Calculated properties

GLLB-SC run on Sr4PBiS (space group I4mm), at 3 GPa finished: mean electron effective mass = 0.18 m_e
DFT-r2SCAN run on PdCo3SiGe3 (space group Cm), -0.8% biaxial strain in the (100) plane finished: volume = 13.4 Å³/atom
PBEsol+SOC run on Ag2CuF4 (silver copper fluoride) (space group Cmce, no. 64), +1% biaxial strain in the (001) plane finished: net magnetic moment = 0.14 μB/atom
Stillinger-Weber (force field) run on CdZn4S2Se3 (space group R3m) finished: shear modulus (Hill average) = 33.74 GPa, Young's modulus (Hill average) = 87.33 GPa, elastic constant C11 = 114.2 GPa, elastic constant C12 = 46.59 GPa, elastic constant C13 = 46.50 GPa, elastic constant C33 = 129.5 GPa
DFT-r2SCAN run on Lu6Se5 (lutetium selenide) (space group C2/m, no. 12), on the lattice of Sc6Se5 finished: bulk modulus = 116 GPa
DFT-r2SCAN run on Y2Si2O7 (space group Fd-3m, no. 227) finished: calculated band gap = 5.54 eV
M06-HF run on ScAl3N4 (scandium aluminum nitride) (space group Amm2, no. 38), Amm2 order finished: onset of strong absorption (10 per μm) = 10.45 eV, reflectance at 589 nm = 8.464 %, refractive index at 589 nm = 1.821, extinction coefficient at 589 nm = 0.000, refractive index at 193 nm = 1.960, extinction coefficient at 193 nm = 0.000
MGGAC run on ScCu2TaO6 (scandium copper tantalum oxide) (space group R3, no. 146) finished: density of states within about 0.2 eV of the Fermi level = 0.780 states/eV per atom, spin polarisation near the Fermi level = -11.57 %, largest spin moment on one atom = 0.631 μB